According to r2SCAN, the niobium iridium boride NbIr₂B₂ (space group P3₁, No. 144) has a theoretical band gap of 0.00 eV. According to HSE06, Be₂Br₃F (space group P3̄1m, No. 162) has a theoretical band gap of 6.51 eV. At the HSE06 level, the cesium silver yttrium fluoride Cs₂AgYF₆ (space group Fm3̄m, No. 225) shows a theoretical band gap of 5.37 eV. According to HSE06, HgC2O2F3 (space group P-1) has a theoretical band gap of 4.92 eV. At the HSE06 level, the thallium copper hafnium selenide TlCuHfSe₃ (space group Cmcm, No. 63) shows a theoretical band gap of 1.26 eV. At the DD-r2SCANH with spin-orbit coupling level, the magnesium bromide MgBr₂ (space group P3̄m1, No. 164) shows a theoretical band gap of 7.02 eV. Measurements on it find a band gap of 8.2 eV. According to GW (G0W0 from r2SCAN), NaIrS2 (space group Fd-3m) (start: r²SCAN) has a theoretical band gap of 2.24 eV. At the r2SCAN level, Y3Pt2 (space group R-3) shows a theoretical band gap of 0.00 eV. As measured, Y3Pt2 (R-3) has a band gap of 0 eV (a metal, no gap). According to HSE06, the lithium barium indium arsenide LiBaInAs₂ (space group Cmc2₁, No. 36) has a theoretical band gap of 0.95 eV. At the HSE06 level, the tin iodide SnI₂ (space group P3̄m1, No. 164) shows a theoretical band gap of 2.33 eV. When SnI2 (C2/m) is measured, the band gap is 2.4 eV. According to HSE06, Ge₂Te₃I₄ (space group P3̄m1, No. 164) has a theoretical band gap of 0.81 eV. At the HSE06 level, Th₂COCl₂ (space group P4̄m2, No. 115) shows a theoretical band gap of 1.76 eV.